First-principles data

SCAN gives ordered Si$_{0.75}$Ge$_{0.25}$ (P$\bar{4}$m2) a volume of 20.6 A^3/atom. DFT (PBEsol) predicts that Cu$_5$Zn$_2$ (C2/m) has a length of lattice vector a of 11.16 angstrom, a cell length b of 2.572 angstrom, a c-axis length of 6.292 angstrom, a density of 8.910 g cm⁻³, a mean nearest-neighbour (NN) spacing of 2.526 angstrom and a conventional unit-cell parameter β of 112.2 °. r²SCAN+D3(BJ) predicts that YTh3 (Pm-3m) has a volume of 31.8 A^3/atom. DFT (PBE) predicts that a (1 0 0)-oriented PtNiSi$_2$ surface (Pmn2$_1$) (5.2 Å film) has a WF of 4.75 eV. BLYP predicts that a neutral native Sn interstitial (Sn$_{i}$) in α-PbO2-type tin dioxide (48-atom cell, O-rich) (remark: doubtful: it includes the strain energy of another functional's geometry) has an E$_f$ of 13.13 eV. AM05 predicts that BaSrPb2O6 (Imm2) has a calculated band gap of 0.38 eV. r2SCAN meta-GGA predicts that Hf2Ti3CN4 (R3m) has a length of lattice vector a of 3.109 angstrom and a c-axis length of 37.72 angstrom. r2SCAN meta-GGA predicts that a C-for-N substitution (CN) in calcium diazenide (I4/mmm) (25% C) has an electronic DOS in a window of about ±0.4 eV centered on the Fermi energy of 0.351 states/eV per atom.